Computed values

monoclinic ZrO2, space group P21/c, doped with yttrium (6.25% of cation sites) and containing 1.56% compensating oxygen vacancies, epitaxially strained to the (001) plane of the polar phase at +3% biaxial strain, in its own lowest-energy orientation, single Zr30Y2O63 SQS by HSE06 on r2SCAN+rVV10 geometries (remark: not checked against measurements) → calculated band gap Eg (counting any defect levels) 5.14 eV
5-layer stack of WS2 in AbA BcB CaC BcB CbC stacking, stacking notation starts at the bottom, capitals mark anions by r2SCAN+rVV10 (remark: not checked against measurements) → calculated band gap Eg 1.25 eV
polar orthorhombic (Pca21) HfO2, (111) film at -2% biaxial strain by r2SCAN+rVV10 (remark: not checked against measurements) → calculated band gap Eg 4.98 eV
zinc- and silicon-codoped wurtzite Al0.75Sc0.25N, with 8.33% and 8.33% of cation sites occupied, respectively, zero stress, one Al28Sc12Si4Zn4N48 special quasirandom structure (SQS) by HSE06 (remark: this method missed its lab check) → calculated band gap Eg (counting any defect levels) 3.84 eV